Simulation summary

According to DFT-HSE06, interstitial Ir in zinc-blende GaAs (F-43m) (charge +2, spin 1/2, about Cs symmetry, nucleus: As with 1 Ir at 2.44 Å and 3 Ga at 2.48 Å, 2.44 Å from the atom with the most spin) (remark: the isotropic part lacks core polarization; in a test radical the isotropic part was over 25% off the all-electron value) has a ⁷⁵As isotropic hfcc of 128 MHz and an axial hyperfine interaction parameter b for ⁷⁵As (where A∥ = a + 2b) of 41.8 MHz.